r2SCAN predicts that NpRhIrGaSi (P4/nmm) has a magnetic moment of 0.0 μB/atom.

PBE predicts that EuAg2Si2 (I4/mmm, no. 139) has a maximum local moment m_max of 6.69 μB, a magnetization of 0.00 T, a magnitude of the spin polarisation of the Fermi-level density of states of 0.0 % and a ferromagnetic stabilization energy relative to the lowest competing magnetic order of -11 meV per magnetic atom.

r2SCAN predicts that LiAu2As (Cmme) has a formation enthalpy of -0.3 eV atom⁻¹.

HSE06 predicts that NaSbF6 (P312) has a calculated smallest direct gap of 7.84 eV, a density ρ of 3.46 g/cc and a decomposition energy (negative if stable) of 13 meV/atom.